Simulation summary

## orthorhombic Ni6PtCo2Fe3 [Pmm2], neutral Fe on the Pt site, 48-atom cell
GGA-PBEsol results
average DOS within approximately ±0.4 eV of the Fermi level: 0.828 states/eV per atom
electron spin polarization in an energy window around EF: -47.50 %
net spin magnetisation per cell: 64.67 μB
largest atomic spin magnetic moment: 2.832 μB

## tetragonal Ir2MnTa [P4/mmm], Pt incorporated on the Ir sublattice, 1 in 16
r2SCAN+rVV10 results
average DOS within approximately ±0.4 eV of the Fermi level: 0.566 states/eV per atom
electron spin polarization in an energy window around EF: -25.20 %
net spin magnetisation per cell: 28.7 μB
largest atomic spin magnetic moment: 3.693 μB

## tetragonal Al2La3 [P4/mbm]
rev-vdW-DF2 results
average DOS within approximately ±0.4 eV of the Fermi level: 1.347 states/eV per atom

## trigonal ordered TiMoS3.5Te0.5 [P3m1], Zr incorporated on the Ti sublattice (3-fold site), 1 in 8
HSE06+D3(BJ) results
average DOS within approximately ±0.4 eV of the Fermi level: 0.197 states/eV per atom
electron spin polarization in an energy window around EF: 28.63 %
net spin magnetisation per cell: 3.051 μB
largest atomic spin magnetic moment: 0.548 μB